First-principles data

formula, space group, system, functional, result
Ba2MgCu3Sb2P2, #6, 2/2 superlattice, GGA-PBEsol, mean distance from Sb to its 4 nearest neighbours 2.689 Å; mean distance from P to its 4 nearest neighbours 2.511 Å
In2GaAlSb2As2, #8, 2/2 superlattice, r²SCAN, mean distance from Sb to its 4 nearest neighbours 2.732 Å; mean distance from As to its 4 nearest neighbours 2.577 Å